crystalline TiW gate electrode on amorphous ZrO2, interfacial oxygen 7 nm⁻² / DFT (r2SCAN) (remark: a learned potential made the glass; this method failed its lab check) / effective gate work function φ_m,eff 4.010 eV